Calculated properties

Crystal, Theory, Remark, Result
P6₃/mmc Ti₂GaN(0001) on a Pnma NiSi(111) substrate, r2SCAN+rVV10, -, work of separation 4.46 J/m²; shortest distance across 2.31 Å; contact potential 0.12 eV
P6₃/mmc PtSn(101̄0)/Pnma Sb₂S₃(100), r2SCAN+rVV10 with HSE06 band edges, this method failed a lab check: a barrier's change between two metals on one substrate, electron barrier 0.39 eV; hole barrier 1.39 eV
LaLu₀.₅Sc₀.₅O₃–SrSnO₃ heterointerface (substrate: SrSnO₃(001)), a dielectric-dependent hybrid + SOC, -, hole barrier from the first layer into the second 0.857 eV; computed first layer's gap 6.331 eV; computed second layer's gap 4.281 eV
P6₃/mmc Ti(101̄1) on a P6₃/mmc Dy(101̄0) substrate, r2SCAN+rVV10, -, work of separation 2.91 J/m²; shortest distance across 2.79 Å; contact potential 0.68 eV
Fm-3m NbN(100) on P4/nmm BaHfN2(001), r2SCAN+rVV10, this method failed a lab check: work of separation, work of separation 0.68 J/m²
P3̄m1 PdTe₂(0001) on a P3̄m1 HfS₂(0001) substrate, r2SCAN+rVV10, this method failed a lab check: work of separation, work of separation 0.28 J/m²
Ni(111) on In₂O₃(011̄2) (corundum structure), r2SCAN+rVV10, -, spacing 1.32 Å
Al₀.₆₈₇₅Ga₀.₃₁₂₅As₀.₈₇₅Sb₀.₁₂₅–GaSb₀.₁₈₇₅As₀.₈₁₂₅ heterointerface (substrate: GaAs(001)), HSE06 + SOC, -, electron barrier from the first layer into the second -0.197 eV; hole barrier from the first layer into the second -0.440 eV; computed first layer's gap 1.626 eV; computed second layer's gap 0.989 eV
R3m NiS(022̄1) on a F4̄3m ZnS(110) substrate, r2SCAN+rVV10, -, shortest distance across 2.30 Å; interface dipole 0.02 eV
Pnnm PtGe2(101) on I-42d ZnSnSb2(100), r2SCAN+rVV10, this method failed a lab check: work of separation, work of separation 1.02 J/m²
Fm3̄m ZrO₂(111) (distorted by relaxation) on a Fm3̄m TaC(100) substrate, r2SCAN+rVV10, this method missed its lab check, electronic permittivity of the film along the normal 5.22
TiN(001) on Si-ended La2SiO5(010) (X1 oxyorthosilicate structure), r2SCAN+rVV10, -, spacing 1.95 Å
F4̄3m ZnS(110) on top of F4̄3m AlP(110), r2SCAN+rVV10 with dielectric-dependent hybrid r2SCAN band edges, this method missed its lab check, conduction offset (film less substrate) 0.59 eV
Ir(111) on InTaO₄(1̄11) (wolframite structure), r2SCAN+rVV10, this method failed a lab check: a work of adhesion's change between two substrates, work of separation 1.38 J/m²; work of adhesion (at most twice the metal's surface energy) 1.38 J/m²; contact angle 122 degrees
monolayer ZrS₂ on a Td-MoTe₂ electrode, r2SCAN+rVV10 with HSE06 band edges, "this method failed a lab check: a barrier's change between two contacts, against spectra", electron barrier 0.268 eV; hole barrier 1.718 eV
Fm3̄m Al(111) on a C2/c Ta₂O₅(100) substrate, r2SCAN+rVV10, -, shortest distance across 1.88 Å; interface dipole -0.43 eV
Pnma YF3(010) on P42/mnm RuO2(100), r2SCAN+rVV10, this method missed its lab check, static permittivity of the film along the normal 8.95
Bi(0001) on Ta2C(01−12) (anti-CdI2 structure), r2SCAN+rVV10, -, work of separation 2.05 J/m²; work of adhesion (at most twice the metal's surface energy) 0.62 J/m²; contact angle 0 degrees; spacing 1.58 Å
"BaSi in contact with Si(001), with B segregation", r2SCAN, -, interface energy 0.54 J/m²
Ta(110) on Al₂O₃(100) (β-gallia structure), r2SCAN+rVV10, this method failed a lab check: a work of adhesion's change between two substrates, work of separation 0.79 J/m²; work of adhesion (at most twice the metal's surface energy) 0.79 J/m²; contact angle 136 degrees
P6₃/mmc Ti(0001) on a F4̄3m GaP(111)B substrate, r2SCAN+rVV10, this method failed a lab check: work of separation, work of separation 3.93 J/m²
vertical PtSSe/PbFI heterostructure of monolayers, r2SCAN+rVV10 with HSE06 band edges, -, electron barrier from the lower sheet into the upper 0.313 eV
Al₀.₄₃₇₅Ga₀.₅₆₂₅As₀.₆₈₇₅P₀.₃₁₂₅–Ge heterointerface (substrate: GaAs(110)), HSE06 + SOC, -, hole barrier from the first layer into the second -0.983 eV; computed first layer's gap 1.959 eV; computed second layer's gap 0.711 eV
C2/m Ta₂Te₃(201̄)/Fm3̄m YN(100), r2SCAN+rVV10 with HSE06 band edges, this method failed a lab check: a barrier's change between two metals on one substrate, electron barrier 0.67 eV; hole barrier 0.39 eV